Calculated properties

- amorphous Si75B25 oxynitride with 47% N: r²SCAN (remark: a learned potential made the glass) static relative permittivity 5.03
- amorphous hafnium silicon aluminum oxynitride (Si/(Hf+Si+Al) = 0.27, Al/(Hf+Si+Al) = 0.17, N/(N+O) = 0.06): r²SCAN (remark: a learned potential made the glass) static relative permittivity 12.6
- amorphous Te0.56Ge0.31Se0.13: r²SCAN (remark: a learned potential made the glass) static relative permittivity 25.4
- amorphous indium gallium oxide (Ga/(In+Ga) = 0.41): r²SCAN (remark: a learned potential made the glass) static relative permittivity 16.2